According to HSE06, monoclinic Ba₄Ge₇Ni₄Si (Cm) has a calculated energy band gap of 0.00 eV.

According to AM05, Zr4SiC2 (Cmcm) has a DOS near EF (about ±0.4 eV) of 0.504 states/eV per atom.

At the PET-OMat-S (machine-learned potential) level, hexagonal Nb₃Te₄ (P6₃/m) shows a formation enthalpy of -0.48 eV per atom.

At the GGA-PBEsol level, monoclinic Mn₂NiRhSe₈ (C2/m) (remark: not the ground state; doubtful: it includes the strain energy of another functional's geometry) shows a formation enthalpy of -0.38 eV per atom.

According to SOGGA, the (100) surface plane of tetragonal HgMg₂Se₅Zn₂ (I-4m2) (film thickness 6.2 Å) (remark: doubtful: it includes the strain energy of another functional's geometry) has a surface energy σ of 0.43 J/m2.

At the MACE-MPA-0 (machine-learned potential) level, Sr5TaSb3O15 (P3m1) shows a formation enthalpy of -2.49 eV per atom.

According to r2SCAN+D3(BJ)-ATM, the (10-11) surface plane of trigonal CaIr₂O₆ (P-31m) (film thickness 13.2 Å) (remark: doubtful) has an ionization potential (IP) of 5.34 eV.

At the r²SCAN level, Be3ZnTeS3 (R3m) shows a reciprocal of the direction-averaged inverse hole effective mass of 0.414 m0, a Voigt–Reuss–Hill shear modulus of 50.01 GPa, a VRH Young's modulus of 124.3 GPa, a frequency of the highest optical mode at Γ in the computed cell of 611.6 cm^-1, an energy relative to the composition-weighted average of Be₃ZnTe₄ and Be₃ZnS₄ in their P-43m forms of 78.90 meV per atom and a polycrystalline Poisson's ratio ν (Hill average) of 0.243.

According to r²SCAN, a neutral missing zirconium atom (site 1 of 3) in triclinic C₂Hf₄N₅Zr₃ (P1) (supercell size: 42 atoms, reference: pure elements) (remark: doubtful) has an energy of formation of 2.58 eV.

According to r2SCAN+rVV10, tetragonal CoRh₄ (I4/m) has a DOS near EF (about ±0.2 eV) of 1.224 states/eV per atom, a spin polarisation near the Fermi level of -1.13 % and a maximum atom-resolved spin moment of 2.242 Bohr magnetons.

According to WC, orthorhombic ordered BaS₀.₂₅Se₀.₇₅ (Pmmm) has a formation enthalpy of -2.07 eV per atom.

At the optB88-vdW level, orthorhombic BrCs₂F₂I₃Ru (Fmm2) shows a total magnetic moment per atom of 0.22 μB per atom.

According to r2SCAN+D4, the (100) surface plane of orthorhombic CdMg₂S₂Se (Cmc2₁) (film thickness 6.2 Å) (remark: doubtful: it includes the strain energy of another functional's geometry) has a surface energy σ of 0.70 J/m2.

According to HSE06, Ba3CaW2O6F8 (P1) has a calculated energy band gap of 5.34 eV.

According to HSE06, a (100) slab of BeSiTe₄Tl₂ (thickness ≈ 8 Å, indices referred to the ordered cell) has a calculated energy band gap of 1.05 eV.

According to MACE-MPA-0 (machine-learned potential), tetragonal Ca₄Ga₂In₂NP₃ (I4mm) has a volume of 22.9 A^3/atom.